First-principles data

[r2SCAN-L] copper(II) metasilicate [Pmma], substitutional cadmium on the copper site, 1 in 8 (remark: not the ground state): total spin magnetic moment of the cell = 7 μ_B, highest spin magnetic moment among all atomic sites = 0.673 μ_B
[WC] calcium metavanadate (001) surface [C2/c], 11.1 Å film: E_vac − E_CBM = 4.0 eV
[r2SCAN+SOC] Au2Ag3Cu2 [Cmmm], (110) surface, 12.0 Å film: N(E) within ~0.2 eV of E_F = 0.278 states/eV per atom
[HSE06] Ti4AuInC2 (11-20) surface [P-6m2], 6.1 Å film: N(E) within ~0.2 eV of E_F = 0.402 states/eV per atom
[HSE06] SrFeRhAs2 [I-4m2], (100) surface, 7.9 Å film: net spin moment = 0.5 μB/atom
[rVV10] Zr3VS8 [R-3m]: elastic constant C13 = 13.50 GPa, elastic constant C33 = 40.79 GPa, elastic constant C44 = 2.88 GPa, highest spin magnetic moment among all atomic sites = 1.009 μ_B, ν_H = 0.311
[r2SCAN] ordered Ga0.6Al0.4P0.4As0.6 [Cm], neutral antisite aluminum on the arsenic sublattice (next to 3 Al and 1 Ga), 30-atom cell: total spin magnetic moment of the cell = 2 μ_B, highest spin magnetic moment among all atomic sites = 0.284 μ_B
[MACE-MPA-0 (machine-learned potential)] SnGe11Si4 [P1], neutral Ge vacancy (site 11 of 11), 32-atom cell, from the pure elements: defect formation energy = 2.3 eV